Calculated properties

PBEsol+D3 gives ZnBeSe2 (I-42d, #122) (+3% shear deformation between [110] and [001]) a strain energy of 2.811 meV/atom and a shear stress of 1.584 GPa.

HSE06 gives Cu2OSe (I-42d, #122) an electronic DOS in a window of about ±0.2 eV centered on the Fermi energy of 0.566 states/eV per atom.

MACE-MPA-0+D3(BJ) (machine-learned potential) gives GeSiC2 (P-4m2) (at 2.5 GPa) a V/N of 11.1 Å3/atom.

PET-OMat-S (machine-learned potential) predicts that YCdSi (P-62m) has an enthalpy of formation of -0.47 eV/atom.

BEEF-vdW gives SrAu2MgGe (Imm2) an electronic DOS in a window of about ±0.2 eV centered on the Fermi energy of 0.485 states/eV per atom.

vdW-DF3-opt1 gives CuAgHgSnS4 (I-4, #82) an enthalpy of formation of -0.34 eV/atom.

r2SCAN gives GaAl2N3 (P4/nmm, #129) (-2.4% equibiaxial strain in (110)) an a of 2.896 Å, a cell parameter along the c axis of 12.04 Å, a crystallographic density Dx of 5.456 g cm⁻³, a mean NN distance of 1.970 Å, a shortest Al–neighbor distance in the first coordination shell of 1.952 Å and a largest Al–ligand distance in the first coordination shell of 2.095 Å.

r2SCAN gives SrMgTl2Cl6 (R-3, #148) (remark: without LO-TO splitting) a maximum zone-center phonon frequency (no LO-TO splitting) of 265 cm^-1.

HSE06 gives Ca2AsI (R3m, #160) a calculated Eg of 2.35 eV.

PBEsol predicts that RbSrSbCl6 (P312, #149) has a V/N of 35.0 Å3/atom.

PET-OMAD-S (machine-learned potential) predicts that TiCuAl6 (P4/mmm) (remark: without LO-TO splitting) has a maximum zone-center phonon frequency (no LO-TO splitting) of 345 cm^-1.

r2SCAN predicts that Pb2Ti3O8 (C2/m, #12) (+1% equibiaxial strain in (010)) (remark: without LO-TO splitting) has a maximum zone-center phonon frequency (no LO-TO splitting) of 679 cm^-1.